{"formula": "monoclinic NiPt3", "sg": "C2/m", "xc": "r2SCAN with spin–orbit coupling", "m_orb(Ni) for M ∥ [0.90 0 1] [Bohr magnetons]": 0.021, "μ_orb of Ni (spins ∥ b) [Bohr magnetons]": 0.007}
{"formula": "tetragonal SrFe2As2", "sg": "I4/mmm", "xc": "r2SCAN with spin–orbit coupling", "magnetic anisotropy energy density [MJ/m³]": 0.33, "MAE [meV per magnetic atom]": 0.10}
{"formula": "orthorhombic CoAgZn6", "sg": "Pmm2", "xc": "r2SCAN with spin–orbit coupling", "magnetic anisotropy energy density [MJ/m³]": 0.0060, "MAE [meV per magnetic atom]": 0.0041}
{"formula": "P4/nmm BiOF(001) on R3m MoS2(0001)", "xc": "r2SCAN+rVV10 with HSE06 band edges", "remark": "this method missed its lab check", "barrier height for electrons going from MoS2 to BiOF [eV]": 1.06}